{"compound": "NbReS2Se2", "space_group": "P-6m2, no. 187", "method": "rSCAN", "density of states N(E) averaged over approximately EF ± 0.2 eV [states/eV per atom]": 0.656}
{"compound": "MoSSe", "system": "two-dimensional (2D) nanosheet", "method": "r²SCAN", "computed band gap [eV]": 1.73}
{"compound": "Zr4CN3", "space_group": "Pm-3m, no. 221", "method": "GGA-PBEsol", "V/N [A^3/atom]": 12.0}
{"compound": "GaAl2P3", "space_group": "C222, no. 21", "system": "-3% biaxial strain in the (010) plane", "method": "GGA-PBEsol", "a-axis length [Å]": 5.297, "lattice constant b [Å]": 16.86, "lattice parameter c [Å]": 5.295, "theoretical density [g cm⁻³]": 3.043, "average nearest-neighbor distance [Å]": 2.340, "d_min(Al–first shell) [Å]": 2.340}